First-principles data

LiThPdGe2 (I-4m2, tetragonal) was studied in r2SCAN, where its plasma frequency equals 3.65 eV, its rms Fermi velocity equals 6.02 ×10⁵ m/s, its resistivity times mean free path equals 23.0 ×10⁻¹⁶ Ω m², its lowest plasma frequency equals 3.39 eV, its highest plasma frequency equals 3.78 eV and its resistivity times mean free path along best axis equals 22.6 ×10⁻¹⁶ Ω m².

La3In2Ge (P-3m1, trigonal) was studied in r2SCAN, where its quadrupole coupling size (Ge) equals 39.3 MHz and its highest NQR line (Ge) equals 6.55 MHz.

Within r2SCAN, HfRhPt6 (P4/mmm, tetragonal) is found to have a unscreened plasma energy of free electrons of 4.61 eV, a least unscreened plasma energy over polarisations of 4.35 eV, a sunlight absorbed by an opaque piece of 35 %, a daylight through a 10 nm film of 13 %, a width of hyperbolic range of 0.00 eV and a mean interband ε2 from 800 to 2500 nm of 52.

Within r2SCAN, Pd8AuGa2 (C2/m, monoclinic) is found to have a formation energy of -0.38 eV per atom.